* AlInP2 (space group P-4m2), Sb_{P} defect: DD-RSH-CAM maximum stable charge state 1 e, lower end of the stable charge-state range 0.00 e
* HfSiO4 (hafnium silicate) (space group I41/amd), Mn_{Si} defect: HSE06 (remark: a charge may not be stable; this method missed its lab check) maximum stable charge state 2 e
* alpha-quartz GeO2 (space group P3121), vanadium (V, which isn't a vacancy) on Ge's site: r2SCAN with HSE06 band edges (remark: this method missed its lab check) maximum stable charge state 1 e, lower end of the stable charge-state range -1 e
* luzonite AlGa3As4, Ni_{Ga} defect, chemically ordered alloy: DD-RSH-CAM (remark: this method missed its lab check) maximum stable charge state 0.00 e, lower end of the stable charge-state range -1 e
* InN (indium nitride), Ca_{In} defect: DD-RSH-CAM (remark: a further charge may be stable; this method missed its lab check) maximum stable charge state 0.00 e, lower end of the stable charge-state range -1 e
* tetragonal lead titanate, Ag_{i} defect: DD-RSH-CAM (remark: a further charge may be stable; a lower state may be missing; this method missed its lab check) maximum stable charge state 3 e, lower end of the stable charge-state range 0.00 e
* MgZn3Se4 (space group P-43m), interstitial Cu, an ordered alloy: r2SCAN with HSE06 band edges (remark: a lower state may be missing) maximum stable charge state 1 e, lower end of the stable charge-state range 0.00 e
* ZnSe (zinc selenide), K_{i} defect: r2SCAN with HSE06 band edges (remark: a lower state may be missing) maximum stable charge state 1 e, lower end of the stable charge-state range 0.00 e
* Al8SbAs7 (space group F-43m), Ag on Al's site, an ordered alloy, on the 16e site with 4 As neighbours at a mean 2.48 Å: HSE06 maximum stable charge state 0.00 e, lower end of the stable charge-state range -2 e
* MgZn7Se8 (space group F-43m), interstitial N, an ordered alloy: r2SCAN with HSE06 band edges (remark: a lower state may be missing) maximum stable charge state 1 e, lower end of the stable charge-state range -1 e
* Bi3SbTe6 (space group R-3m), Au_{i} defect, chemically ordered alloy: HSE06 (remark: a lower state may be missing; a charge may not be stable; a further charge may be stable; this method missed its lab check) maximum stable charge state 1 e, lower end of the stable charge-state range -1 e
* YAG garnet, Re_{Al} defect, at the 16a Wyckoff position with 6 O nearest neighbours, average distance 1.92 Å: HSE06 (remark: the carriers may be the host's own; a charge may not be stable) maximum stable charge state 4 e
* rhombohedral perovskite lanthanum aluminate, C_{La} defect: HSE06 (remark: this method missed its lab check) maximum stable charge state 1 e
* Al3GaP4 (space group P-43m), Ce_{Al} defect, chemically ordered alloy: DD-RSH-CAM (remark: a charge may not be stable; not checked against measurements) maximum stable charge state 1 e, lower end of the stable charge-state range 0.00 e
* rhombohedral barium titanate, Mn_{Ti} defect: HSE06 (remark: a charge may not be stable; this method missed its lab check) maximum stable charge state 3 e
* alpha-arsenic triselenide, Pt_{i} defect: DD-RSH-CAM (remark: a lower state may be missing; this method missed its lab check) maximum stable charge state 2 e, lower end of the stable charge-state range -2 e
* BiSbTe3 (space group P2/m), Ca_{Bi} defect, chemically ordered alloy: r2SCAN+rVV10 with HSE06 band edges (remark: this method missed its lab check) maximum stable charge state 0.00 e, lower end of the stable charge-state range -1 e
* AlGaSb2 (space group P-4m2), Li_{Al} defect, chemically ordered alloy: HSE06 (remark: a further charge may be stable) maximum stable charge state 0.00 e, lower end of the stable charge-state range -2 e
* 2H-MoTe2 (space group P63/mmc), interstitial Co: DD-RSH-CAM (remark: a lower state may be missing; this method missed its lab check) maximum stable charge state 1 e, lower end of the stable charge-state range -1 e
* Al2SbAs (space group P-4m2), Na_{i} defect, chemically ordered alloy: DD-RSH-CAM (remark: a lower state may be missing; this method missed its lab check) maximum stable charge state 1 e, lower end of the stable charge-state range 0.00 e
* 1T-HfS2 (space group P-3m1), interstitial Mn: r2SCAN+rVV10 with HSE06 band edges (remark: a lower state may be missing; a further charge may be stable) maximum stable charge state 2 e, lower end of the stable charge-state range 0.00 e
* Zn4SeS3 (space group P-43m), Cr_{i} defect, chemically ordered alloy: r2SCAN with HSE06 band edges (remark: a lower state may be missing; a charge may not be stable) maximum stable charge state 3 e
* AlGa3P4 (space group P-43m), vanadium dopant on a gallium site, chemically ordered alloy: r2SCAN with HSE06 band edges (remark: a further charge may be stable; this method missed its lab check) maximum stable charge state 1 e, lower end of the stable charge-state range -1 e
* ZnMgO2 (space group Pmc21), Pt_{Mg} defect, chemically ordered alloy: r2SCAN with HSE06 band edges (remark: a charge may not be stable) maximum stable charge state 3 e, lower end of the stable charge-state range -2 e
* CdMg3Te4 (space group P-43m), Au_{Mg} defect, chemically ordered alloy: DD-RSH-CAM (remark: a charge may not be stable; this method missed its lab check) maximum stable charge state 3 e
* galena (lead sulfide) (space group Fm-3m), La_{Pb} defect: DD-RSH-CAM (remark: a further charge may be stable; this method missed its lab check) maximum stable charge state 1 e, lower end of the stable charge-state range 0.00 e
* baddeleyite (zirconia), In_{Zr} defect: DD-RSH-CAM (remark: a further charge may be stable; this method missed its lab check) maximum stable charge state 1 e, lower end of the stable charge-state range -1 e
* rock salt lead selenide (space group Fm-3m), B_{Pb} defect: DD-RSH-CAM (remark: this method missed its lab check) maximum stable charge state 1 e, lower end of the stable charge-state range 0.00 e
* Ge4Se3S (space group P-1), Li on Ge's site, an ordered alloy, on the 2i site with 1 S + 2 Se neighbours at a mean 2.53 Å: r2SCAN+rVV10 with HSE06 band edges (remark: this method missed its lab check) maximum stable charge state 0.00 e, lower end of the stable charge-state range -1 e
* ZnMgSe2 (space group P-4m2), C_{Zn} defect, chemically ordered alloy: DD-RSH-CAM maximum stable charge state 2 e, lower end of the stable charge-state range -2 e
* ZrSiO4 (zirconium silicate) (space group I41/amd), Pd_{Si} defect: HSE06 maximum stable charge state 1 e, lower end of the stable charge-state range -4 e
* Ga7AlAs8 (space group F-43m), Fe on Ga's site, an ordered alloy, on the 24g site with 4 As neighbours at a mean 2.46 Å: DD-RSH-CAM (remark: this method missed its lab check) maximum stable charge state 0.00 e, lower end of the stable charge-state range -1 e